Computed values

orthorhombic Hf₆MnZn₅ (Immm), (001) surface plane, 6.8 Å thick | vdW-DF-cx | work function: 3.90 eV
HfNi9Si2 (P4/mmm), neutral Hf vacancy, 48-atom cell | r²SCAN+SOC | density of states within about 0.4 eV of the Fermi energy: 0.762 states/eV per atom
tetragonal ordered Sr₀.₅Ca₀.₅Ag (P4/mmm) | PBEsol | second-order elastic constant C13: 27.86 GPa | second-order elastic constant C33: 60.82 GPa | second-order elastic constant C44: 19.42 GPa | Poisson's ratio (Voigt–Reuss–Hill average): 0.291 | longitudinal sound speed in the polycrystalline material: 3.360 km/s | vt (polycrystal): 1.823 km/s
hexagonal Ba₅Ga₅Sn (P-6m2), point defect Al_Sn, on 1 of 4 sublattice sites | optPBE-vdW | substitution energy: 1.61 eV
ZrNi2In5 (I4/mmm), (100) surface, 10.8 Å film | PBEsol | calculated band gap: 0.00 eV
orthorhombic ScZr₂In₃ (Cmmm), point defect Lu_Sc, on 1 of 6 sublattice sites | PBEsol | density of states within about 0.4 eV of the Fermi energy: 0.804 states/eV per atom
hexagonal LaPtPdIn (P6₃mc), (10-10) surface plane, 4.0 Å thick | r²SCAN+SOC | density of states within about 0.2 eV of the Fermi energy: 0.709 states/eV per atom
orthorhombic SrMgSn (Pnma), (010) surface plane, 9.7 Å thick | PBEsol | valence band maximum below the vacuum level: 2.64 eV
Mg3S2Se (Cc), (010) surface, 18.3 Å film | LAK (remark: doubtful: it includes the strain energy of another functional's geometry) | γ_surf: 0.64 J m⁻²
tetragonal HfNi₆Sb (P4/mmm) | vdW-DF3-opt1 | density of states within about 0.4 eV of the Fermi energy: 0.538 states/eV per atom
monoclinic Zr₆B₂CS₃ (C2/m) | WC | calculated band gap: 0.00 eV
monoclinic Ta₂SnO₆ (C2/m) | BEEF-vdW | electron band mass: 0.99 m_e
orthorhombic Sr₂PdO₄ (Pbam) | PBEsol | electron band mass: 1.56 m_e
hexagonal Ag₃In (P6₃/mmc), (10-10) surface plane, 10.2 Å thick | SCAN+rVV10 | work function: 4.44 eV
orthorhombic Ge₂Si (C222₁), point defect Al_Ge (site 2 of 3), on 1 of 32 sublattice sites | PBEsol | substitution energy: 0.58 eV
trigonal Zr₂SnS₆ (P-3m1), point defect Sn_S (q = 0) (site 2 of 3), 36-atom supercell, referenced to the pure elements | LDA (remark: doubtful: it includes the strain energy of another functional's geometry) | formation energy: 1.54 eV
tetragonal VSnO₄ (I4₁md), (100) surface plane, 9.8 Å thick | r²SCAN+D3(BJ)-ATM | magnetization M: 0.17 μB per atom
ScAu₅, thin (010)-oriented layer, ≈8 Å thick, Au → Pt substitution at the outermost Au sites | PBEsol | work function: 4.98 eV
tetragonal Cs₂GeCl₅Br (I4mm), (100) surface plane, 14.7 Å thick | MS1 | CBM depth below vacuum: 4.41 eV
monoclinic MgSc₂TaN₄ (P2/m), point defect Mo_Ta, on 1 of 4 sublattice sites | HSE06 | substitution energy: 2.19 eV
tetragonal CaPb (P4/mmm), (110) surface plane, 15.1 Å thick | HSE06 | calculated band gap: 0.00 eV
triclinic Sb₂SeTe₂ (P-1), point defect I_Se (6-fold site), on 1 of 6 sublattice sites | HSE06+D3(BJ) | substitution energy: 0.51 eV
SnTeS₄, 2D slab | HISS | calculated maximum gap around the Fermi energy: 1.614 eV | calculated energy gap between occupied and unoccupied states: 1.614 eV
V2CdBr6, neutral Br vacancy (next to 1 Cd and 2 V) in a sheet, 27-atom cell | HSE06+SOC (remark: not the ground state; doubtful) | valence band maximum below the vacuum level: 6.56 eV
orthorhombic Ti₂RuPt₅ (Pbam), point defect V_Ti (q = 0), 32-atom supercell, referenced to the pure elements | r2SCAN | formation energy: 4.06 eV
monoclinic Sc₅ZrRu₆ (C2/m), point defect Y_Sc (site 3 of 3), on 1 of 10 sublattice sites | SOGGA (remark: doubtful: it includes the strain energy of another functional's geometry) | substitution energy: 0.69 eV
tetragonal ZnSnBi₂ (I-42d), (110) surface plane, 4.6 Å thick | HSE12s | calculated minimum direct band gap: 0.978 eV
Nb3VRh4In2 (Amm2) | HSE06 | heat of formation: -0.51 eV per atom
orthorhombic Ti₃NbGe₈ (C222), point defect Hf_Nb, on 1 of 4 sublattice sites | PBEsol | substitution energy: -0.20 eV
orthorhombic FeRh₂Al₈ (Immm), (001) surface plane, 16.0 Å thick | r2SCAN (remark: not the ground state) | γ_surf: 1.82 J m⁻²
hexagonal BaNiO₃ (P6₃mc), point defect Al_Ni, on 1 of 6 sublattice sites | PBEsol | a-axis lattice constant: 5.588 angstrom | length of lattice vector c: 4.785 angstrom | mean dopant–neighbour distance over the 6 closest atoms: 1.910 angstrom | atomic volume change ΔΩ/Ω0: -0.092 %
CsH2SI (P21/m), Te substituting for I, 1 in 6 | r2SCAN | total spin magnetic moment of the cell: 1.002 μ_B | largest local magnetic moment (spin contribution): 0.458 μ_B